DFT results

## double perovskite Ba₂YTaO₆ [Fm-3m, no. 225]
PBEsol results
formation energy: -3.30 eV/atom

## Co2RuPtCu4 [P4mm]
PBE results
formation energy: 0.08 eV/atom

## InScPI [P4mm, no. 99]
MACE-MPA-0 (machine-learned potential) results
remark: doubtful: it includes the strain energy of another functional's geometry
formation energy: -0.59 eV/atom

## BiSbS₃ [Cc, no. 9]
PBE results
formation energy: -0.22 eV/atom

## InTaO₄ [P-4m2, no. 115]
SevenNet-0 (machine-learned potential) results
formation energy: -2.22 eV/atom

## InBSb₂ [R3m, no. 160]
MACE-MPA-0 (machine-learned potential) results
formation energy: 0.37 eV/atom

## MoReS₃Se [P3m1, no. 156]
MACE-MPA-0 (machine-learned potential) results
remark: doubtful: it includes the strain energy of another functional's geometry
formation energy: -0.51 eV/atom

## ZrHf₂TiSe₈ [C222, no. 21]
PBEsol results
remark: doubtful: it includes the strain energy of another functional's geometry
formation energy: -1.09 eV/atom